hexagonal Co (cobalt) (space group P63/mmc, No. 194), cleavage through a sheet of Zr on Co sites in the (0001) plane, Zr areal density 4.78 nm⁻², i.e. 1 per 4 in-plane primitive cells, uncharged cell, interlayer spacing 1.98 Å at the cut
functional: DFT-PBEsol
rigid separation energy (at a rigid opening of 0.25 Å): 0.364 J/m²
rigid separation energy (at a rigid opening of 0.45 Å): 0.943 J/m²
rigid separation energy (at a rigid opening of 0.58 Å): 1.363 J/m²
rigid separation energy (at a rigid opening of 0.65 Å): 1.588 J/m²
rigid separation energy (at a rigid opening of 0.9 Å): 2.348 J/m²
rigid separation energy (at a rigid opening of 1.4 Å): 3.503 J/m²

cubic Al (aluminum) (space group Fm-3m, No. 225), cleavage through a sheet of Au on Al sites in the (111) plane, Au areal density 3.63 nm⁻², i.e. 1 per 4 in-plane primitive cells, uncharged cell, interlayer spacing 2.30 Å at the cut
functional: DFT-r2SCAN
rigid separation energy (rigidly separated, far apart): 1.740 J/m²